Computed values

We ran r2SCAN on Au on Si's site in diamond cubic Si [Fd-3m] (charge -1) (remark: rough, as its electronic state depends on the k-points; sensitive to a small gap between the defect's levels) and found that its Au–Si stretching force constant for the 3 nearest Si neighbors is 7.0 eV/Å² and its bond-stretching force constant k between Au and its 4th closest Si atom is 6.5 eV/Å². When low-density amorphous InGaZnO4 (5.24 g/cm³) containing one interstitial O2 molecule (mean across sites adjacent to voids) is calculated with HSE06 (remark: a learned potential made the glass; not checked against measurements, and a related check on crystals missed), the (0/−2) defect level below the bottom of the conduction band is 0.34 eV, the (0/−1) defect level below the bottom of the conduction band is 0.28 eV and the (−1/−2) defect level below the bottom of the conduction band is 0.36 eV. We ran ωB97X-D3(BJ) on gaseous InHFCl⁻ (doublet, anion of: chlorofluorohydridoindium) and found that its In–H distance is 1.784 angstrom, its In–F distance is 2.037 angstrom, its In–Cl distance is 2.472 angstrom, its ∠Cl–In–F is 104 degrees, its ∠Cl–In–H is 107 degrees and its ∠F–In–H is 107 degrees. When Zn(CH3)2 + HCOOH → Zn(HCOO)(CH3) + CH4 (gas-phase protonolysis) is calculated with transition-state theory with Eckart tunneling on ωB97M-V//ωB97X-D3(BJ) (remark: this method missed its lab check on rates), the log₁₀ of the rate coefficient in cm³ molecule⁻¹ s⁻¹ at 100 °C in the high-pressure limit is -15.0, the log₁₀ of the rate coefficient in cm³ molecule⁻¹ s⁻¹ at 200 °C in the high-pressure limit is -14.8, the log₁₀ of the rate coefficient in cm³ molecule⁻¹ s⁻¹ at 300 °C in the high-pressure limit is -14.6 and the log₁₀ of the rate coefficient in cm³ molecule⁻¹ s⁻¹ at 400 °C in the high-pressure limit is -14.5. When Ir on Ge's site in diamond-cubic Ge [Fd-3m] (net spin 0 μB at charge +1 and 1 μB at charge 0) is calculated with r2SCAN (remark: such values missed their lab check), the structural relaxation energy of the q = +1 state from the atomic positions of the q = 0 state is 0.02 eV, the HR factor, q = +1, starting at the q = 0 geometry is 0.94, the ħω_eff, charge state q = +1, along the +1/0 configuration coordinate is 20 meV, the structural relaxation energy of the q = 0 state from the atomic positions of the q = +1 state is 0.02 eV, the HR factor, q = 0, starting at the q = +1 geometry is 0.95 and the ħω_eff, charge state q = 0, along the +1/0 configuration coordinate is 20 meV. When Cu/Rh(100) (single adatom) is calculated with transition-state theory on RPBE with r2SCAN+rVV10's prefactor (remark: the same calculation in r2SCAN+rVV10 missed its lab check on barriers), the jump rate per path along the easiest diffusion direction at 25 °C is 3200 s⁻¹, the jump rate per path along the easiest diffusion direction at 100 °C is 210000 s⁻¹, the jump rate per path along the easiest diffusion direction at 250 °C is 2.4e+07 s⁻¹ and the jump rate per path along the easiest diffusion direction at 400 °C is 3.4e+08 s⁻¹. We ran harmonic transition-state theory on optB88-vdW//rev-vdW-DF2 on surface decomposition of AlBr2I* to AlBr2* + I* on the Al termination of Al3Ti(110) (remark: the same calculation in rev-vdW-DF2 missed its lab check on barriers; no saddle was found on the path) and found that its log10(kf/s⁻¹) at 200 °C is 12.6, its log10(kf/s⁻¹) at 300 °C is 12.8, its log10(kf/s⁻¹) at 400 °C is 12.9, its log10 kb (s⁻¹ per site, unit coverages) at 300 °C is 12.6 and its log10 of the reaction probability per incident gas molecule at 300 °C is 0.0. When EtCOOH adsorbed on bare anatase TiO2(101) (coverage 0.86 per nm², intact) is calculated with HSE06-D3//r2SCAN+rVV10, the E_ads (negative for stable adsorption) is -1.43 eV.